r²SCAN on r²SCAN+rVV10 geometries gives a surface W atom (bonded to 10 W, and to Ga and C of the adsorbate; 0.1 Å above the adsorbate-free surface's top heavy atom) beside reacted GaEt3 (split into C4H10Ga (on W) and C2H5 (on W)) on clean (110) surface of tungsten (coverage 0.88 per nm²) (remark: other products may be lower) a Bader atomic charge q(W) in the electronic ground state of 0.13 e and a W Bader charge (core-hole state, incl. hole charge) of -0.46 e.